Simulation summary

| Crystal | Symmetry | System | Functional | Result | experiment |
|---|---|---|---|---|---|
| tetragonal Ni7Fe5 | P4/mmm | double counting: fixed, bands: r2scan, kelvin: 600 | r2SCAN+DMFT at 600 K with a fixed double counting, paramagnetic, with an assumed rate for phonons | ρ_DMFT(600 K) 84 micro-ohm cm; S (DMFT, 600 K) 5.7 μV K⁻¹ | - |
| monoclinic Ag4GeTe4 | P21/c | - | DFT-r2SCAN | E_f -0.08 eV per atom | - |
| orthorhombic IrMn5 | Cmmm | - | DFT-r2SCAN | average volume per atom 14.1 Å³ per atom | - |
| hexagonal LiCl | P63mc | - | r2SCAN+rVV10 | ρ 1.75 g/cm^3; formation energy ΔEcp relative to the most competing phases 19 meV per atom; cohesive energy 3.57 eV per atom | LiCl (Fm-3m): cohesive energy 3.65 eV per atom (from formation heats); LiCl (rock salt, Fm-3m): density 2.068 g/cm³ (295 K, X-ray density) |
| triclinic TiNa4O4 | P-1 | - | DFT-r2SCAN | ρ 2.70 g/cm^3; formation energy ΔEcp relative to the most competing phases -63 meV per atom; cohesive energy 4.57 eV per atom | - |
| cubic InPdMg2 | F-43m | - | DFT-r2SCAN | magnetization M 0.00 μ_B/atom | - |
| tetragonal TlLiSe | P4/nmm | - | r2SCAN+rVV10 | average volume per atom 23.6 Å³ per atom | - |
| orthorhombic InAsSe | Pnma | - | DFT-HSE06 | hole Fermi surface complexity factor (HSE06) 2.8; mh* in the lightest direction (HSE06) 0.34 mₑ; HSE06-calculated hole mass mh along the highest-mass direction 1.86 mₑ; minimum vertical separation between the two highest valence bands near the VBM (HSE06) 0.00 eV; assured valence-band Fermi surface complexity factor Nv*K* from HSE06 2.8; assured m*_DOS,h (HSE06) 1.18 mₑ | - |
| Ti4ZnN2 | P63/mmc | - | DFT-r2SCAN | E_f -1.25 eV per atom | - |
| Al6C3N2 | R-3m | - | DFT-HSE06 | computed band gap 0.40 eV | - |
| tetragonal Sr3P2 | I-42d | - | phonons at Γ and the response to a field (r2SCAN+rVV10) | relative permittivity εr (static, AMSET input) 17.7; effective polar optical phonon energy 28 meV | - |
| tetragonal InZn3Li4 | P-4m2 | - | DFT-r2SCAN | average volume per atom 15.4 Å³ per atom | - |
| orthorhombic NH4MnF3 | Pnma | - | r2SCAN+U | ρ 2.85 g/cm^3; formation energy ΔEcp relative to the most competing phases -20 meV per atom | NH4MnF3 (cubic perovskite, Pm-3m): density 2.76 g/cm³ (pycnometry) |
| rhombohedral Bi2Sb2S3 | R-3m | - | vdW-DF-cx | E_f -0.27 eV per atom | - |
| pyrite-type MgF2 | - | - | an optimally tuned hybrid | computed band gap 12.99 eV | MgF2 (P42/mnm): band gap 12.2 eV |
| tetragonal AuGdTe2 | P-421m | - | Boltzmann equation in r2SCAN | average phonon linewidth-to-frequency ratio at 300 K from the Boltzmann transport equation with r2SCAN 35.53 % | - |